First-principles data

PET-MAD-S 1.6+D3(BJ) (machine-learned potential) run on monoclinic As1 Cl1 Se1 in C2/m, #12, at 1 GPa finished: lowest q = 0 optical phonon frequency ν_opt (minus sign if imaginary) = 60.44 cm-1
r²SCAN+rVV10 run on monoclinic Sb1 Si1 Te3 in P21/m, #11 finished: E_f = 0.01 eV/atom
HSE run on tetragonal Ge2 Hf1 Sb2 Zr1 in P4mm, #99 finished: mean density of states in a window of roughly ±0.2 eV centred on E_F = 0.283 states/eV per atom
DD-RSH-CAM run on Mg2Cd3ZnTe6 in C222 finished: theoretical minimum direct band gap = 2.474 eV
rev-vdW-DF2 run on tetragonal S1 Zr1 in P4/nmm, #129, -0.8% biaxial strain in the (110) plane (remark: doubtful) finished: average v_F = 4.965 10⁵ m/s
r²SCAN run on tetragonal Ag1 K1 Mg1 Te2 in I-4m2, #119 finished: E_f = -0.90 eV/atom
GGA-PBEsol run on hexagonal C1 Mg1 N2 in P63/mmc, #194 finished: lowest q = 0 optical phonon frequency ν_opt (minus sign if imaginary) = 31.54 cm-1, mean high-frequency relative permittivity = 3.419, long-wavelength index of refraction (isotropic average) = 1.849, extraordinary minus ordinary refractive index = 0.554
r²SCAN run on rhombohedral Al1 B1 N2 in R3m, #160, at 15 GPa finished: lowest q = 0 optical phonon frequency ν_opt (minus sign if imaginary) = 157.9 cm-1, lattice thermal conductivity at 300 K, averaged over x, y and z = 82.33 W/(m·K), κ_L perpendicular to c at 300 K = 94.62 W/(m·K), Tr(κ_L)/3 at 300 K with zero isotopic mass variance = 84.55 W/(m·K)
MS2 run on rhombohedral Hf2 Pt1 W3 in R-3m, #166 finished: mean density of states in a window of roughly ±0.2 eV centred on E_F = 0.837 states/eV per atom
HSE run on L12 Ni3In, -2.4% uniaxial strain along [001] finished: lowest q = 0 optical phonon frequency ν_opt (minus sign if imaginary) = 143.6 cm-1
GGA-PBEsol run on rhombohedral Mg1 O6 Sc2 Sn1 in R3, #146, at 12 GPa finished: average volume per atom = 10.7 A^3/atom
r²SCAN+D3(BJ) run on trigonal Ag2 Br6 Th1 in P-31m, #162 finished: lowest q = 0 optical phonon frequency ν_opt (minus sign if imaginary) = 24.54 cm-1
GGA-PBEsol run on cubic Nb2 Ta1 Ti1 in F-43m, #216 finished: second-order elastic constant C44 = 30.34 GPa, Voigt-Reuss-Hill Poisson ratio ν_VRH = 0.410, longitudinal wave velocity of the polycrystalline aggregate = 4.635 km/s, transverse acoustic velocity v_T in polycrystalline form = 1.813 km/s, Debye temperature derived from elastic moduli = 237.0 K
GGA-PBEsol run on rhombohedral Sb2 Sc1 Y1 in R-3m, #166 finished: second-order elastic constant C13 = 53.13 GPa, second-order elastic constant C33 = 100.9 GPa, second-order elastic constant C44 = 56.01 GPa, Voigt-Reuss-Hill Poisson ratio ν_VRH = 0.268, longitudinal wave velocity of the polycrystalline aggregate = 4.489 km/s, transverse acoustic velocity v_T in polycrystalline form = 2.526 km/s
vdW-DF-C09 run on trigonal Al1 As2 In2 N1 in P3m1, #156 (remark: doubtful: it includes the strain energy of another functional's geometry) finished: E_f = -0.13 eV/atom
HSE run on trigonal As2 Cu2 Ti1 in P-3m1, #164, on the lattice of Cu2HfAs2 finished: mean density of states in a window of roughly ±0.2 eV centred on E_F = 0.176 states/eV per atom
GGA-PBEsol run on tetragonal F2 Mg1 S1 Sr1 in P4mm, #99 finished: conduction-band effective mass = 0.40 m_e
PET-OMat-S (machine-learned potential) run on cubic Al1 Cu1 Rh2 in Fm-3m, #225 finished: E_f = -0.53 eV/atom
HSE run on rhombohedral Al3 As5 B2 in R3m, #160, on the lattice of Al3B2P5 finished: theoretical minimum direct band gap = 1.734 eV
GGA-PBEsol run on cubic Ir1 Si2 in Fm-3m, #225 finished: electron-phonon coupling constant λ = 0.723, mean free path l_e of conduction electrons at 300 K = 6.023 nm
SCAN run on rhombohedral I6 Na2 Pb1 Sr1 in R3, #146 finished: hole effective mass (harmonic mean over directions) = 1.780 m_e
GAM run on tetragonal Ba2 F2 O1 Se2 Ta2 in I4/mmm, #139 finished: average volume per atom = 20.1 A^3/atom
GGA-PBEsol run on CaZnVO4 in Imma finished: E_f = -2.24 eV/atom
r²SCAN run on tetragonal Cd3 Hg2 Te5 in I-4m2, #119 finished: lowest q = 0 optical phonon frequency ν_opt (minus sign if imaginary) = 20.59 cm-1